Computed values

(101) surface of α-cristobalite SiO2 with 4.9 Q³ silanols/nm², band of the Si-O stretch of OH bonded to Si (mixed with the motion of the slab's own bonds; one mode per cell) at the reacting site after the step O-H* + GaMe3 → O-GaMe2* + CH4, A_cell = 1.6 nm²
functional: GGA-PBEsol
remark: such values missed their lab check in r2SCAN+rVV10; the product may have lower forms
vibrational frequency in the harmonic approximation: 901 cm^-1

O-vacancy defect in low-density a-InGaZnO4 (4.75 g cm⁻³), independent structural model 7 with 168 atoms
functional: HISS + transition-state theory with r2SCAN prefactors
remark: a learned potential made the glass; not checked against measurements
log10 of the defect diffusion coefficient in cm²/s for charge state +2 at 100 °C: -26.1
log10 of the defect diffusion coefficient in cm²/s for charge state +2 at 200 °C: -21.3
log10 of the defect diffusion coefficient in cm²/s for charge state +2 at 300 °C: -18.1
log10 of the defect diffusion coefficient in cm²/s for charge state +2 at 400 °C: -15.9